[r2SCAN+rVV10] amorphous SiO2 with 4.1 OH per nm², reaction O-H* + Ru(chd)(CO)3 → O-Ru(CO)3(chd·H)* (Ru(chd)(CO)3 = tricarbonyl(1,3-cyclohexadiene)ruthenium) at a full inhibitor layer of acetic acid (bound by AcOH + OH* → C2H3O2* + H2O; 3.4 per nm²), less one molecule per cell,, 1.45 nm² cell (remark: an unconfirmed saddle; one patch of a glass that a learned potential made; the slab has a lower form): Bader net atomic charge of the reacting O at the saddle point = -1.54 e, Bader net atomic charge of the reacting H at the saddle point = 0.10 e, Bader net atomic charge of the reacting Ru at the saddle point = 1.00 e, Bader net atomic charge of the reacting C at the saddle point = -0.03 e
[r2SCAN+rVV10] a-Al2O3 (7.2 OH/nm²), reaction C2H5S* → C2H4 + S* + H* at a full inhibitor layer of ethanethiol (bound by EtSH + OH* → C2H5S* + H2O; 4.5 per nm²), lateral cell area: 1.11 nm² (remark: one patch of a glass that a learned potential made; the slab has a lower form): Bader net atomic charge of the reacting O at the saddle point = -1.60 e, Bader net atomic charge of the reacting S at the saddle point = -1.45 e, Bader net atomic charge of the reacting H at the saddle point = 0.44 e
[r2SCAN+rVV10] amorphous HfO2 with 6.7 OH per nm², reaction OH* + imidazole → N2C3H3* + H2O, 1.19 nm² cell (remark: one patch of a glass that a learned potential made): Bader net atomic charge of the reacting O at the saddle point = -1.29 e, Bader net atomic charge of the reacting H at the saddle point = 0.60 e